| Compound | Symmetry | Theory | Result |
|---|---|---|---|
| potassium metatitanate (K₂TiO₃) | Cmcm | r²SCAN | mean atoms-in-molecules (AIM) charge on K 0.84 e; mean atoms-in-molecules (AIM) charge on Ti 2.21 e; mean atoms-in-molecules (AIM) charge on O -1.30 e |
| platinum monosilicide (PtSi) | P4/nmm | r²SCAN | ρλ product along the least favorable axis 25.5 ×10⁻¹⁶ Ω m² |